Computed values

Calculations on the point defect Ti_{Hf} in ferroelectric orthorhombic hafnium dioxide (charge -2, spin 1, about C1 symmetry, nucleus: Ti with 7 O at 2.15 to 2.40 Å, part of the defect and with the most spin) with DD-PBE0 on HSE06 geometries (remark: not checked against measurements; the electron may be partly the host's own) yield a ⁴⁷Ti quadrupolar coupling constant of -25.7 MHz.
Calculations on the Mg_{In}–N_{O} complex in bixbyite indium sesquioxide (Ia3̄, #206) (charge +1, spin 1/2, on the In site with 6 O at a mean 2.19 Å, about C1 symmetry, nucleus: O with 4 In at 2.14 to 2.24 Å, 2.72 Å from the atom with the most spin) with r2SCAN on HSE06 geometries yield a nuclear quadrupole coupling constant of ¹⁷O of 1.70 MHz and a ∫(ρ↑ − ρ↓) dV over the atom's Voronoi cell of 0.038 electrons.